Sr6ZrO8 (space group Fm-3m) by Boltzmann equation in r2SCAN → wave-like tunneling fraction of the lattice thermal conductivity at room temperature calculated with r2SCAN 7.70 %, ratio of largest to smallest principal lattice thermal conductivity at room temperature from the phonon Boltzmann equation at the r²SCAN level 1.00, lowest directional κ_L at room temperature (r2SCAN, phonon BTE) 4.79 W/m-K, average frequency-normalised phonon broadening at room temperature at the r2SCAN level 2.9 %, orientation-averaged phonon thermal conductivity at room temperature from r²SCAN Boltzmann transport calculations 4.79 W/m-K
In3GaN4 (space group Cm) by Boltzmann equation in r2SCAN → wave-like tunneling fraction of the lattice thermal conductivity at room temperature calculated with r2SCAN 0.11 %, ratio of largest to smallest principal lattice thermal conductivity at room temperature from the phonon Boltzmann equation at the r²SCAN level 1.20, lowest directional κ_L at room temperature (r2SCAN, phonon BTE) 52.48 W/m-K, average frequency-normalised phonon broadening at room temperature at the r2SCAN level 0.3 %, orientation-averaged phonon thermal conductivity at room temperature from r²SCAN Boltzmann transport calculations 57.31 W/m-K